First-principles data

At the PBEsol+SOC level, CaCu2SiS3Se [#8] shows a theoretical VBM–CBM gap of 1.4 eV.
According to optB88-vdW, double perovskite IrZnLa2O6 has a magnetization M of 0.1 Bohr magnetons per atom.
According to PBEsol, ScVO3 [#194] has a reflectivity R(λ = 589 nm) of 15.23 %, an index of refraction n for 589 nm light of 2.228, an imaginary refractive index (589 nm) of 0.307, an index of refraction n for 193 nm light of 2.169 and an imaginary refractive index (193 nm) of 1.586.
According to r2SCAN, Ti3CrP4 [#10] (remark: not the ground state) has a magnetization M of 0.4 Bohr magnetons per atom.
According to r²SCAN+rVV10, NbMn2CoO6 [#1] has a volume of 11 A^3/atom.
According to HSE12s, Nb5Se4 [#87] has a volume of 18 A^3/atom.
According to rVV10, C14H12O8S4 [#2] (at 1.5 GPa) has a theoretical VBM–CBM gap of 0.6 eV.
According to r2SCAN, SnBr2I2 [#15] has a hole effective mass (harmonic mean over directions) of 2.054 m0.
At the PET-OMat-S (machine-learned potential) level, Fe3Ag2Ge [#166] (remark: not the ground state) shows a frequency of the lowest Γ-point optical mode (negative values denote imaginary frequencies) of 89.59 1/cm.
According to PBEsol, GaAlNi6Si4 [#191] (remark: without LO-TO splitting) has a highest Γ-point phonon frequency of 458 1/cm.
According to LAK, Zr2Al2BaO8 [#147] has an enthalpy of formation of -3.4 eV/atom.
According to MACE-MPA-0 (machine-learned potential), Ru3Pd3Al5Sn [Cmm2] (+1% biaxial strain in the (001) plane, other dimensions held) has a strain-induced change in total energy of 3.664 meV atom⁻¹ and a mean in-plane normal stress in the tension-positive convention of 3.921 GPa.
At the PBEsol level, MoCr4Ta5 [#123] shows a near-Fermi-level density of states (DOS, window half-width ≈ 0.2 eV) of 0.905 states/eV per atom, an isotropic shear modulus μ (Hill approximation) of 70.07 GPa, a Hill Young's modulus EH of 191.4 GPa, an elastic tensor component C11 of 383.1 GPa, an elastic tensor component C12 of 158.7 GPa and an elastic tensor component C13 of 166.2 GPa.
At the SevenNet-l3i5 (machine-learned potential) level, CeNiHg [P-62m] shows a frequency of the lowest Γ-point optical mode (negative values denote imaginary frequencies) of 57.52 1/cm.
At the rev-vdW-DF2 level, ZrV4S10 [#164] (-2% biaxial strain parallel to (0001)) shows a near-Fermi-level density of states (DOS, window half-width ≈ 0.4 eV) of 0.575 states/eV per atom, a spin polarization around the Fermi energy of 4.80 %, a maximum spin magnetic moment on a single atom of 0.462 μB, a strain-induced change in total energy of 6.465 meV atom⁻¹ and a mean in-plane normal stress in the tension-positive convention of -2.980 GPa.
According to LDA, Zr2SiGe3 [C2] has a near-Fermi-level density of states (DOS, window half-width ≈ 0.2 eV) of 0.341 states/eV per atom.
According to PBEsol, W2Mo2S5Te3 [#156] (remark: doubtful: the gap is so narrow that the bands may be crossed or inverted) has a theoretical lowest direct band-gap energy E_dir of 0.665 eV.
At the PBEsol level, MoCr2WHf2 [#12] shows a volume of 16 A^3/atom.
At the HSE06 level, Sn2Co4Fe3 [#164] shows a near-Fermi-level density of states (DOS, window half-width ≈ 0.2 eV) of 0.202 states/eV per atom, a spin polarization around the Fermi energy of -12.12 % and a maximum spin magnetic moment on a single atom of 3.414 μB.
At the PBEsol level, Sr3V2O8 [R-3m] (+1.5% biaxial strain in the (0001) plane) (remark: doubtful) shows a hole effective mass (harmonic mean over directions) of 2.127 m0.
At the PBEsol level, Al4InP4As [#44] shows a transverse wave speed cT in a polycrystalline solid of 3.567 km s⁻¹ and a Debye temperature from elastic constants of 423.4 K.
At the PBEsol level, Hf4N [#64] (at 7.5 GPa) shows a near-Fermi-level density of states (DOS, window half-width ≈ 0.2 eV) of 0.624 states/eV per atom.
At the SevenNet-0 (machine-learned potential) level, NbBi2SrO6 [#146] (remark: doubtful: it relaxed to a cell whose proportions differ from the given one's by over 8%) shows an isotropic shear modulus μ (Hill approximation) of 16.36 GPa, a Hill Young's modulus EH of 45.49 GPa, an elastic tensor component C11 of 105.8 GPa, an elastic tensor component C12 of 82.80 GPa, an elastic tensor component C13 of 48.06 GPa and an elastic tensor component C33 of 78.14 GPa.
At the rev-vdW-DF2 level, Cd2Al2O4Se [P-3m1] shows an enthalpy of formation of -1.9 eV/atom.
At the r2SCAN level, PbInZn4Hf6 [#139] (biaxially strained by +3% in the (001) plane, cell otherwise fixed) shows a near-Fermi-level density of states (DOS, window half-width ≈ 0.4 eV) of 0.736 states/eV per atom and a mean in-plane normal stress in the tension-positive convention of 6.405 GPa.
According to PET-OMat-S (machine-learned potential), GaB2As3 [#186] (-1% biaxial strain parallel to (0001)) has a strain-induced change in total energy of 2.097 meV atom⁻¹ and a mean in-plane normal stress in the tension-positive convention of -2.026 GPa.
At the r2SCAN level, TaSTe [F-43m] (on the lattice of HfSTe) shows an average nearest-neighbour interatomic distance of 2.625 Å and an average of the 3 shortest interatomic distances from the Ta site of 2.425 Å.
According to r2SCAN, Hg2Sn2AsSb3 [Fmm2] has a near-Fermi-level density of states (DOS, window half-width ≈ 0.4 eV) of 0.156 states/eV per atom and a total energy with respect to the C2-ordered phase of 15.49 meV atom⁻¹.
According to PBEsol, Zr2Ti2Hg [Cmmm] has an enthalpy of formation of -0.1 eV/atom.
At the PBEsol level, Ir6CrV [#123] shows an isotropic shear modulus μ (Hill approximation) of 238.3 GPa, a Hill Young's modulus EH of 582.8 GPa, an elastic tensor component C11 of 702.0 GPa, an elastic tensor component C12 of 120.0 GPa, an elastic tensor component C13 of 230.9 GPa and an elastic tensor component C33 of 585.2 GPa.
According to PET-MAD-S 1.6 (machine-learned potential), Ag5MgSr [#119] (+1% biaxial strain parallel to (001)) has a volume of 21 A^3/atom.
According to PBEsol, Pb2Si3C2Ge3 [R3m] has a volume of 19 A^3/atom.